Calculated properties

formula & system & functional & remark & O 1s binding energy shift in the initial-state approximation, relative to the O mean in the pristine film [eV] & ΔEB(O 1s, initial state) with respect to the same site in the defect-free cell [eV] \\
\hline
a-InGaZnO₄ at a low density of 5.24 g/cm³ & O atom (neighbours Zn at 1.97 Å (which has 4 O), Zn at 2.05 Å (4 O), In at 2.09 Å (5 O), Zn at 2.13 Å (4 O); 3.0 Å from the defect) at an O vacancy holding two H (charge 0; as two H on metals; the missing O was bonded to 1 In, 1 Ga and 1 Zn; nearest metals Ga at 1.7 Å, Zn at 1.8 Å, In at 2.7 Å, Zn at 2.8 Å and In at 3.5 Å) & r²SCAN & not checked against measurements; a learned potential made the glass; with the core hole its sign may differ & -0.01 & -0.27 \\